First-principles data

Q: What does rev-vdW-DF2 give for Al(CH3CH(CH2)CH3)2(Me-amd) adsorbed on Al-terminated NiAl(100) (Me-amd: N,N'-dimethylacetamidinate) (remark: some starts fell apart, so it may be short-lived)?
A: The length of the Al–N bond in the adsorbed state is 2.07 Å and the longest C-N bond length in the adsorbate is 1.55 Å.